Calculated properties

SrMgSe2 in R-3m, +0.5% biaxial strain in the (0001) plane by DFT-PBEsol -> calculated smallest direct gap 2.185 eV
AlTaO$_4$ in C2/m, constrained to the GaTaO$_4$ lattice by DSH -> calculated smallest direct gap 7.622 eV
LiN$_3$ in R$\bar{3}$m by WC -> calculated smallest direct gap 3.872 eV
MgZn$_5$S$_4$Te$_2$ in Cm by OFR2 -> calculated smallest direct gap 1.198 eV